Computed values

We ran DD-PBE0 on HSE06 geometries on the point defect Ir_i in β-Si3N4 (charge +2, spin 1/2, about Ci symmetry, nucleus: Si with 4 N at 1.71 to 1.78 Å, 2.8 Å from the atom with the most spin, mean of 2 alike) and found that its local spin population from Voronoi analysis is -0.001 electrons.

We ran DD-PBE0 on HSE06 geometries on a nearest-neighbor Nb_Zr–H_i pair in baddeleyite (ZrO2) (charge -1, spin 1/2, about C1 symmetry, nucleus: Zr with 7 O at 2.07 to 2.27 Å, 3.53 Å from the atom with the most spin) and found that its local spin population from Voronoi analysis is 0.004 electrons.